Computed values

formula & space group & system & theory & remark & result \\
\hline
monoclinic ordered Sb2Te2.5Se0.5(010) slab & Cm & 8.5 Å film & DFT (PBEsol) & - & mean distance to the nearest neighbour 2.749 Å; distance between the film's outermost nuclei 8.455 Å; shortest distance between two atoms 2.565 Å \\
In2Si2O7 & C2/m & (110) surface, 15.6 Å film & rVV10 & doubtful: it includes the strain energy of another functional's geometry & surface energy 1.0 J/m² \\
Zn5HgSe2Te4 & P3m1 & Sb substituting for Te (site 3 of 4), 25% Sb & DFT (PBE) & doubtful & net spin moment of the cell 0.121 μB; largest spin moment on one atom 0.051 μB \\
beta-MgCl2 & P-3m1 & sheet, 1 layer & DFT-LDA & - & ionization energy 8.9 eV \\
tetragonal LaSbOSe2(100) slab & P4/nmm & 8.1 Å film & DFT (PBE) & - & mean distance to the nearest neighbour 2.483 Å; distance between the film's outermost nuclei 6.787 Å; shortest distance between two atoms 2.281 Å \\
orthorhombic Fe2GaN3(010) slab & Imm2 & 9.4 Å film & PET-OMat-S (machine-learned potential) & - & surface energy 1.5 J/m² \\
monoclinic Ga4ScAlN6 & Cm & carbon incorporated on the nitrogen sublattice (CN) (site 2 of 6), 1 in 18 & DFT (PBE) & - & substitution energy 4.1 eV \\
rutile GeO2 & P42/mnm & (110) surface, 9.4 Å film & MACE-MPA-0 (machine-learned potential) & - & surface energy 1.0 J/m² \\
trigonal Ru2Ni & P-3m1 & - & AM05 & without LO-TO splitting & highest zone-center phonon 254 cm⁻¹ \\
rhombohedral RuIrSi4 & R-3m & - & PET-OMat-S (machine-learned potential) & - & volume 16 Å³ per atom \\
PbSnSeTe & R3m & (11-20) surface, 6.7 Å film & DFT (PBE) & - & electron affinity 4.0 eV \\
ordered Bi2Te1.5S1.5 & - & two-dimensional (2D) nanosheet & r2SCAN meta-GGA & - & ionization energy 5.8 eV \\
A15 Ti3Hg & Pm-3n & neutral titanium vacancy (VTi), 32-atom cell, Ti-rich & PET-OMAD-S (machine-learned potential) & - & formation energy 2.1 eV \\
triclinic Sn3Se2S4 & P-1 & two-dimensional (2D) nanosheet, 1 layer & PBE+D3(BJ) & - & mean distance to the nearest neighbour 2.610 Å; height between the outermost atoms 3.263 Å; lattice constant a 6.437 Å; lattice constant b 11.15 Å \\
monoclinic Zr2TaTiSi8 & Cm & - & MACE-MPA-0 (machine-learned potential) & - & shear modulus (Hill average) 102.5 GPa; Young's modulus (Hill average) 251.3 GPa; highest zone-centre vibration of the computed cell 420.3 cm⁻¹; energy of mixing from ZrTiSi4 and ZrTaSi4 in the Amm2 structure -5.758 meV/atom \\
MnNiZn2Te4 & Pmm2 & P substituting for Te (next to 2 Mn and 2 Zn), under +2% of biaxial strain in the (001) plane ({001} on the underlying tetragonal axes), 6.25% P & DFT (PBE) & doubtful & lattice constant a 4.404 Å; lattice constant b 8.758 Å; lattice constant c 5.840 Å; mean distance from the doped site to its 4 nearest neighbours 2.375 Å; change in volume per atom -1.877 % \\